DFT-r2SCAN run on RbUN2 (Imma) finished: cell volume per atom = 20.0 Å3/atom